DFT results

1. Ba3Pd6In5 (Pmmn): DFT (r2SCAN) crystal density 7.41 g/cm3, energy above the convex hull of competing phases 84 meV per atom, cohesive energy (E_coh) 3.67 eV/atom, DOS at the Fermi level 0.50 per eV per atom
2. TiV2O6 (Cm): r2SCAN+U crystal density 4.15 g/cm3, energy above the convex hull of competing phases 91 meV per atom
3. Ni6AlGe (P4/mmm): DFT (r2SCAN) crystal density 8.53 g/cm3, energy above the convex hull of competing phases 0 meV per atom, cohesive energy (E_coh) 4.76 eV/atom, DOS at the Fermi level 0.65 per eV per atom
4. monoclinic AuAgS (P21/m): DFT (r2SCAN) crystal density 8.16 g/cm3, energy above the convex hull of competing phases 52 meV per atom, cohesive energy (E_coh) 3.18 eV/atom; vs experiment: AuAgS (petrovskaite): density 9.44 g/cm³ (X-ray density)
5. Mn2Ho2O7 pyrochlore: r2SCAN+rVV10 crystal density 7.68 g/cm3, energy above the convex hull of competing phases -63 meV per atom
6. trigonal NbTi4Ge3 (P-31m): DFT (r2SCAN) crystal density 6.37 g/cm3, energy above the convex hull of competing phases 12 meV per atom, cohesive energy (E_coh) 5.30 eV/atom, DOS at the Fermi level 0.62 per eV per atom
7. monoclinic Ga8Mg7Ag16GeF56 (C2/m): DFT (r2SCAN) crystal density 5.20 g/cm3, energy above the convex hull of competing phases 36 meV per atom, cohesive energy (E_coh) 4.01 eV/atom
8. orthorhombic Ni5RbAs3 (Cmcm): DFT (r2SCAN) crystal density 7.25 g/cm3, energy above the convex hull of competing phases 49 meV per atom, cohesive energy (E_coh) 3.94 eV/atom, DOS at the Fermi level 0.59 per eV per atom
9. cubic TaTi3N (Pm-3m): DFT (r2SCAN) crystal density 7.79 g/cm3, energy above the convex hull of competing phases 77 meV per atom, cohesive energy (E_coh) 6.16 eV/atom, DOS at the Fermi level 0.52 per eV per atom
10. wurtzite InP (P63mc): DFT (r2SCAN) crystal density 4.70 g/cm3, energy above the convex hull of competing phases -277 meV per atom, cohesive energy (E_coh) 3.27 eV/atom; vs experiment: InP (F-43m): density 4.787 g/cm³ (300 K), cohesive energy 155 kcal/mol (four-coordinate structure)
11. NiMo6Te8 (P1): r2SCAN+rVV10 crystal density 7.62 g/cm3, energy above the convex hull of competing phases -4 meV per atom, cohesive energy (E_coh) 4.34 eV/atom, DOS at the Fermi level 0.24 per eV per atom
12. hexagonal ZnBa3Sb2O9 (P63/mmc): DFT (r2SCAN) crystal density 6.64 g/cm3, energy above the convex hull of competing phases -31 meV per atom, cohesive energy (E_coh) 4.84 eV/atom
13. tetragonal ZnPt5Si (P4/mmm): DFT (r2SCAN) crystal density 16.73 g/cm3, energy above the convex hull of competing phases 23 meV per atom, cohesive energy (E_coh) 5.46 eV/atom, DOS at the Fermi level 0.60 per eV per atom
14. orthorhombic Ba3O (Cmme): DFT (r2SCAN) crystal density 3.20 g/cm3, energy above the convex hull of competing phases 19 meV per atom, cohesive energy (E_coh) 3.61 eV/atom, DOS at the Fermi level 0.82 per eV per atom
15. tetragonal ScAsSe (P4/nmm): DFT (r2SCAN) crystal density 5.62 g/cm3, energy above the convex hull of competing phases 59 meV per atom, cohesive energy (E_coh) 4.52 eV/atom, DOS at the Fermi level 0.12 per eV per atom
16. tetragonal MoBa2O4 (I4/mmm): r2SCAN+rVV10 crystal density 6.65 g/cm3, energy above the convex hull of competing phases -9 meV per atom, cohesive energy (E_coh) 5.90 eV/atom, DOS at the Fermi level 0.19 per eV per atom